Simulation summary

At the harmonic transition-state theory on r2SCAN+rVV10//rev-vdW-DF2 level, the SiH(CH₃)₃* → SiH(CH₃)₂* + CH₃* elementary step on ruthenium (0001) with 2.5 acac ligands per square nanometre (1.59 nm² cell, acac: acetylacetonate) (remark: the same calculation in rev-vdW-DF2 missed its lab check on clean surfaces' barriers; the saddle has no imaginary mode on a rigid slab; DFT didn't follow the whole path; an earlier saddle may be higher; may be too fast, as any rise to the separated fragments isn't counted) shows a log₁₀ of the forward rate constant k_f (s⁻¹) at 200 °C of 5.3, a log₁₀ of the forward rate constant k_f (s⁻¹) at 300 °C of 6.1 and a log₁₀ of the forward rate constant k_f (s⁻¹) at 400 °C of 6.6. At the r2SCAN+rVV10//rev-vdW-DF2 level, the formation of SiH₂I* and I* from SiH₂I₂* on the Ni/Si-terminated NiSi(111) slab with CO preadsorbed at a surface density of 8.6 nm⁻² (in-plane cell area 1.16 nm²) (remark: not checked against measurements; the surface itself rearranges; it may split as it lands; the layer rearranges into a higher form than its reference, and a lower one may exist) shows a reaction energy with each species adsorbed separately of -0.28 eV. According to rev-vdW-DF2, Hf substituted for one Si atom 5.4 Å below the Si-terminated C49-TiSi₂(021) surface (a < c < b axis convention) (remark: this method missed its lab check on pure metals; the real surface would probably be partly covered by its own adatoms) has a ΔE_sub (Hf from Hf(s), Si to Si(s)) of 1.28 eV. According to rev-vdW-DF2, the reaction SiH2I2* → SiH2I* + I* on Si-terminated CoSi2(111) precovered with 2.7 Me-amd per nm² (1.49 nm² cell, Me-amd: N,N'-dimethylacetamidinate) (remark: not checked against measurements; the layer rearranges into a lower form than its reference; an adsorbed state may be short-lived; the layer has a lower arrangement that the search missed) has a reaction energy with each species adsorbed separately of -1.61 eV.